With vdW-DF-C09, we obtain for TlTiSe2 in C2/c a magnetic moment per atom of 0.2 μB per atom.

With GGA-PBEsol, we obtain for monoclinic MnFeCo3PtNi2 in No. 10 (+3.6% biaxial (001) strain at constant perpendicular cell length) a magnetic moment per atom of 1.6 μB per atom.

Calculations on monoclinic Pd3Co2In2 intermetallic in No. 12 (under biaxial strain of -1.5% in the (100) plane) with r²SCAN yield a magnetic moment per atom of 0.6 μB per atom.

With r2SCAN+SOC, we obtain for tetragonal Mn2RuGa intermetallic in No. 123 (fixed Mn2FeGa cell) a magnetic moment per atom of 1.7 μB per atom. In the lab, Mn2RuGa (C1b, F-43m) shows a saturation moment per atom of 0.1 μB (cubic film).